Computed values

[r2SCAN] GeSiV6 (space group Pm-3) (remark: the magnetic order is undecided): magnetic moment per atom = 0.2 μB per atom
[r2SCAN] MgHg3S4 (space group P-43m), (210) surface: surface energy = 0.3 J m-2
[r2SCAN] Ir2Si2U (space group I4/mmm): absorption length at 30.4 nm (TDDFT) = 17.6 nm, absorption length at 58.4 nm (TDDFT) = 8.5 nm, reflectivity at 30.4 nm (TDDFT) = 1.71 %, reflectivity at 58.4 nm (TDDFT) = 14.6 %
[r2SCAN+rVV10] InSbTe3 (space group R3m): phonon mean free path at 50% cumulative lattice thermal conductivity at 300 K (BTE, r2SCAN) = 10.0 nm, Tr(κ_L)/3 of the isotopically pure material at 300 K (BTE, r2SCAN functional) = 0.75 W/(m·K), Γ_4ph/Γ_total of heat-carrying phonons at 300 K (r2SCAN, BTE) = 12.0 %, largest eigenvalue of κ_lat (r2SCAN, phonon BTE, T = 300 K) = 0.98 W/(m·K)